Crystal; Symmetry; System; Method; Remark; Result
RuPtAgAl3; Amm2; on the lattice of RuPtCuAl3; HISS+SOC; -; calculated E_gap 0.00 eV
Ga2Ag2LaSr; P-3m1; +2.4% strain along the [11-20] axis, no transverse cell relaxation; DFT (PBEsol); doubtful: it relaxed to a cell whose proportions differ from the given one's by over 8%; minimum optical phonon frequency ω_min at the Γ point (imaginary modes negative) 67.36 cm^-1
PbBaF6; R-3m; -; r2SCAN+SOC; -; calculated smallest valence-to-conduction band gap at the same k-point 3.913 eV
Pb2GeSn; P3m1; -0.8% biaxial strain in the (0001) plane; HSE03; -; atomic volume 34.9 Å3/atom